Calculated properties

Task: estimate the PBEsol result for a free-standing 2D crystal of FeSe (remark: doubtful: the cells may be in different spin or electronic states, so their differences needn't come from the stated change).
Answer: work function 4.40 eV

Q: What does LDA give for a free-standing 2D crystal of HfSnSe4 (uniaxially strained by +2% along a shortest lattice vector)?
A: The work function is 6.23 eV.

Task: estimate the PBEsol result for a free-standing 2D crystal of MoReS3Se (remark: doubtful).
Answer: work function 4.25 eV

Task: estimate the PBE result for a free-standing 2D crystal of VWS2Se2 (remark: doubtful).
Answer: work function 5.71 eV

Task: estimate the LDA result for a sheet of NbSnSe4.
Answer: work function 5.52 eV

Task: estimate the PBE result for a free-standing 2D crystal of Ta2SiSe2 (in the unit cell of Ta2SiS2).
Answer: work function 4.73 eV

Q: What does PBEsol give for a free-standing 2D crystal of NbZrS2Te2?
A: The work function is 4.72 eV.

Q: What does PBE give for a free-standing 2D crystal of MoReSe4?
A: The work function is 4.30 eV.

Q: What does HSE06 give for a sheet of MnFeP2Te6 (remark: doubtful: this k-mesh is coarse for a metal)?
A: The work function is 5.00 eV.

Q: What does PBE give for a free-standing 2D crystal of NbS2 (uniaxial strain of -1.5% in the sheet plane, transverse to the shortest primitive vector)?
A: The work function is 6.07 eV.

Task: estimate the WC result for a free-standing 2D crystal of CdCu3O4 (in the unit cell of CdSn3O4) (remark: doubtful).
Answer: work function 5.36 eV

Q: What does PBE give for a free-standing 2D crystal of GeSc2SeTe3 (remark: doubtful)?
A: The work function is 4.85 eV.

Task: estimate the LDA result for a free-standing 2D crystal of TaSe2 (uniaxially strained by +1.5% along a shortest lattice vector).
Answer: work function 5.65 eV

Q: What does LDA give for a free-standing 2D crystal of VNbS4 (uniaxially strained by +1% along a shortest lattice vector) (remark: doubtful)?
A: The work function is 6.15 eV.

Q: What does PBE give for a free-standing 2D crystal of GeGa2Te4 (remark: doubtful)?
A: The work function is 5.06 eV.

Task: estimate the PBEsol result for a free-standing 2D crystal of VSnS4 (uniaxial strain of +1% in the sheet plane, transverse to the shortest primitive vector).
Answer: work function 5.93 eV